When CrSbF6 [No. 148] is calculated with SevenNet-l3i5 (machine-learned potential), the K_0 is 14 GPa.
We ran HSE06 hybrid DFT on Cu3Ag3Sn2Bi2 [No. 6] and found that its formation energy is 0.08 eV per atom.
We ran MS-PBEl on Rh2Pt5 [C2/m] (-1% uniaxial strain along [100]) and found that its theoretical E_gap is 0.00 eV.
When ZnSnO3 [No. 155] is calculated with SevenNet-l3i5 (machine-learned potential), the formation energy is -1.50 eV per atom.
We ran HSE06 hybrid DFT on LiNbCoAl [No. 216] (-2.4% [110] uniaxial strain) and found that its optical absorption threshold at 10 per micron is 1.767 eV, its reflectance at 589 nm is 55.44 %, its refractive index at 589 nm is 6.414, its Im(ñ) at 589 nm is 1.617, its refractive index at 193 nm is 1.668 and its Im(ñ) at 193 nm is 2.107.
When HgSb2SeSCl2 [No. 8] (+2% (100) biaxial strain) is calculated with r2SCAN meta-GGA, the E_strained − E_unstrained is 1.958 meV/atom and the ⟨σ_∥⟩ (tension positive) is 0.590 GPa.
We ran DFT-LDA on CsRbBr2Cl4 [No. 166] and found that its m_h* (harmonic average over directions) is 1.386 m_e.
When Ag2NiGeSe4 [I-4] (no spin) is calculated with DFT (PBEsol), the D(E) averaged from about 0.4 eV below to about 0.4 eV above E_F is 0.624 states/eV per atom and the relative energy E_rel (FM-initialized state taken as zero) is 4.25 meV per Ni atom.
We ran HSE06+D3 on C3H3N7O3 [No. 2] (biaxially strained by +1.6% in the (100) plane, cell otherwise fixed) and found that its theoretical E_gap is 4.46 eV.
When LaPtPb2Si [No. 107] is calculated with OFR2, the formation energy is -0.51 eV per atom.
We ran PET-OMAD-S (machine-learned potential) on Cu3In2Ge [No. 38] and found that its cell volume per atom is 16.3 Å³/atom.
When Pb2TiO4 [No. 139] (lattice parameters set to Ca2TiO4 values) is calculated with TASK (remark: doubtful), the m_h* (harmonic average over directions) is 0.425 m_e.
We ran DFT (PBEsol) on RaAg2SiS4 [No. 23] (applied [010]–[001] shear of +3.6%) and found that its theoretical minimum vertical band gap is 1.251 eV.
We ran vdW-DF-C09 on Pd2AgAuZn [No. 63] and found that its D(E) averaged from about 0.2 eV below to about 0.2 eV above E_F is 0.280 states/eV per atom.
We ran r2SCAN meta-GGA on BeCaO2 [No. 122] (+1% (001) biaxial strain) and found that its cell volume per atom is 10.2 Å³/atom.
We ran OFR2 on V2MoS8 [No. 35] (at 1.5 gigapascals) and found that its D(E) averaged from about 0.4 eV below to about 0.4 eV above E_F is 0.351 states/eV per atom.
We ran DFT (PBEsol) on ordered Sr0.5Ca0.5Se2 [No. 65] and found that its cell volume per atom is 27.4 Å³/atom.
We ran r2SCAN meta-GGA on Sr2UZnO6 [Fm-3m] and found that its K_0 is 130 GPa.
We ran DFT (PBEsol) on Al2SSe2 [No. 9] (+0.5% [001] uniaxial strain) and found that its theoretical minimum vertical band gap is 2.518 eV.
We ran MACE-MPA-0 (machine-learned potential) on ordered Rb0.5K2.5As [No. 156] and found that its Voigt–Reuss–Hill shear modulus is 8.10 GPa, its polycrystalline Young's modulus (Hill) is 20.58 GPa, its single-crystal elastic constant C11 is 30.43 GPa, its single-crystal elastic constant C12 is 14.58 GPa, its single-crystal elastic constant C13 is 5.47 GPa and its single-crystal elastic constant C33 is 25.34 GPa.
We ran DFT (PBEsol) on Ni2AuZn [No. 123] and found that its formation energy is -0.12 eV per atom.
When SnBi2Se2Te2 [No. 119] is calculated with r2SCAN meta-GGA, the formation energy is -0.20 eV per atom.
When TaPt2Ni [I4/mmm] (+1% uniaxial strain along [001]) is calculated with BEEF-vdW, the D(E) averaged from about 0.2 eV below to about 0.2 eV above E_F is 0.438 states/eV per atom, the average Fermi velocity is 4.671 10⁵ m/s, the E_strained − E_unstrained is 1.052 meV/atom and the uniaxial tensile stress (negative in compression) is 2.330 GPa.
We ran DFT (PBEsol) on ScPtNS [P4/mmm] (remark: without LO-TO splitting) and found that its top zone-centre optical mode is 359 cm^-1.